DFT (r2SCAN) run on Ba6HfTi3O14 [Amm2, No. 38] (remark: doubtful) finished: hole mass (harmonic mean over directions) = 1.470 m_e
rVV10 run on C3F6 [P-1, No. 2], at 4 GPa (remark: without LO-TO splitting) finished: top optical phonon = 1767 cm-1
r2SCAN+D4 run on C2H4N2S2 [P21/c, No. 14], at 2 GPa (remark: doubtful) finished: hole mass (harmonic mean over directions) = 2.467 m_e
DFT (LDA) run on ZrMoS4 [C2/m, No. 12] finished: density of states within about 0.2 eV of the Fermi level = 0.644 states/eV per atom
MACE-MPA-0 (machine-learned potential) run on AgCa2AlTe4 [I-42m, No. 121] finished: bulk modulus = 32 GPa
SevenNet-0 (machine-learned potential) run on Hf3CoNi2Si3 [P3m1, No. 156], +4.5% uniaxial strain along [0001] finished: energy relative to the unstrained cell = 6.843 meV/atom, uniaxial stress, positive in tension = 2.883 GPa
DFT (PBEsol) run on Ba2CdN2 [I4/mmm, No. 139], +1% uniaxial strain along [110] finished: volume = 23.4 Å³/atom
PET-OMat-S (machine-learned potential) run on Ba5SrLa2In8 [I4/mmm, No. 139], -1% biaxial strain in the (100) plane finished: volume = 35.9 Å³/atom